DFT results

Br7 Mn2 Rb3 (I4/mmm) was studied in r2SCAN+U+rVV10, where its average Bader charge of Rb equals 0.87 e, its average Bader charge of Mn equals 1.36 e and its average Bader charge of Br equals -0.76 e.
Co2 O24 P6 Sb1 Ti3 (P1) was studied in r2SCAN+U, where its electron effective mass for density of states calculations equals 14 m_e, its effective density of states in the conduction band at 300 K equals 1.3e+21 per cm³, its splitting between the lowest CB and the next like-spin CB equals 0.13 eV, its separation between the spin-up and spin-down conduction band minima equals 0.00 eV, its hole density-of-states effective mass equals 12 m_e and its effective density of states for holes at T = 300 K equals 1.1e+21 per cm³.